DFT results

Calculations on an O$_{C}$-O$_{C}$ pair in diamond (C) (Cs geometry, charge q = +1) with RPBE at r2SCAN's lattice yield a mean distance from O to 2 C neighbours (for the defect's O with the shorter distance to its nearest C, 96-site cell, one k-point) of 1.418 Å and a mean distance from O to 3 C neighbours (for the defect's O with the longer distance to its nearest C, 96-site cell, one k-point) of 1.526 Å.